Computed values

Within DFT-HSE06, Sb2Te3 (C2/c) (at 2 GPa) is found to have a calculated bandgap energy of 0.0 eV. Experimentally, Sb2Te3 (phase not stated) has a band gap of 0.3 eV (approximate value, p-type).
Within DFT (LDA), orthorhombic O₄TiV (Pmn2₁, orthorhombic) is found to have a max. atomic spin moment ms of 0.825 Bohr magnetons.
rhombohedral Bi₂Sb₂Se₃Te₃ (R3m, rhombohedral) ([112̄0] axis strained uniaxially by +1%) was studied in PBE+D3(BJ) (remark: doubtful: the gap is so narrow that the bands may be inverted), where its hole effective mass (harmonic mean over directions) equals 0.113 m₀.
Within MACE-MPA-0 (machine-learned potential), Hg5S3Se2 (R3m) is found to have a Voigt–Reuss–Hill shear modulus of 13.30 GPa, a Young's modulus (Voigt–Reuss–Hill average) of 36.22 GPa, a νH of 0.362, a longitudinal wave speed cL in a polycrystal of 2.904 km s⁻¹, a speed of sound (shear waves, polycrystal) of 1.351 km s⁻¹ and a Debye characteristic temperature from elastic data of 148.0 K.
Within DFT-PBE, rhombohedral Ba₂LaO₆Ta (R3̄, rhombohedral) ((0001) biaxial strain, ε = +1.5%) is found to have a cell volume per atom of 17 Å³/atom.
Within DFT-PBEsol, rhombohedral As₂MnPb (R3m, rhombohedral) (at a pressure of 4 GPa) is found to have a DOS within ~0.2 eV of EF of 0.571 states/eV per atom, a mean magnitude of the group velocity on the Fermi surface of 4.163 10⁵ m/s, a spin polarization near the Fermi level of -7.23 % and a max. atomic spin moment ms of 3.252 Bohr magnetons.
Within DFT-PBEsol, monoclinic NbO₄Zr (P2₁, monoclinic) is found to have an average Nb-site bond length (7 nearest neighbors) of 2.101 Å.
tetragonal HfN₃V₂ (I4/mmm, tetragonal) was studied in DFT-PBEsol, where its DOS within ~0.2 eV of EF equals 0.597 states/eV per atom.